rev-vdW-DF2 gives the reaction 3 Mo(C6H6)2(g) + SiH3N(CH3)2(g) → Mo3Si(s) + 6 C6H6(g) + CH3NCH2(g) + 2 H2(g) (remark: this method missed its lab check, putting depositions too far uphill) a reaction energy (electronic) of -4.45 eV, a ΔG_rxn (200 °C, each gas at 1 bar) of -8.11 eV, a ΔG_rxn (300 °C, each gas at 1 bar) of -8.83 eV and a ΔG_rxn (400 °C, each gas at 1 bar) of -9.54 eV. r²SCAN with spin–orbit coupling + Boltzmann transport with a constant mean free path gives Ca2Pd2Ge (Fdd2) (r2SCAN-relaxed structure, c < a < b) (remark: the same calculation in r2SCAN missed its lab check; the mean Hall coefficient's sign depends on the scattering that is assumed; so anisotropic that a polycrystal's value can lie far from the mean) an ordinary Hall coefficient R_0 at 295 K in a weak field parallel to a (negative for electron-like carriers) of -53.2 ×10⁻¹⁰ m³/C, an ordinary low-field Hall coefficient R_H for B ∥ b at 295 K (negative for electrons) of -30.8 ×10⁻¹⁰ m³/C, an ordinary Hall resistivity per unit field ρ_H/B at 295 K for weak B along c (negative for electron-like conduction) of -3.96 ×10⁻¹⁰ m³/C and a low-field ordinary Hall constant at 295 K, averaged over field directions (positive if hole-like) of -29.3 ×10⁻¹⁰ m³/C. PBEsol ΔSCF on r²SCAN+rVV10 geometries predicts that a C atom (bonded to H and 2 C, and to Ir of the surface; C-C 1.42 to 1.47 Å, C-surface Ir 2.30 Å; one of 2 alike) of intact adsorbed benzene on Ir(111), with a quarter layer of O in fcc hollows (2×2) (coverage 0.98 per nm²) (remark: its lab check passed, but had no case like this; a bond of the surface opens) has a C 1s core-electron binding energy (CEBE) from E_F on a scale anchored to one measured line of 284.40 eV. r2SCAN gives a Ga atom (bonded to 5 O at 1.83 to 2.20 Å) in non-crystalline In-Ga oxide of metal composition In:Ga = 1:1 (pristine structure from quench run 3) (remark: such values missed their lab check; a learned potential made the glass) a ⁷¹Ga quadrupolar coupling constant C_Q of -17.8 MHz and an EFG asymmetry parameter η of 0.16.